According to MS2, MgAl [R-3m] (+1.5% uniaxial strain along [1-100]) has an electronic density of states near the Fermi level (within about 0.2 eV) of 0.412 states/eV per atom and a Fermi velocity averaged over the Fermi surface of 11.48 10⁵ m/s.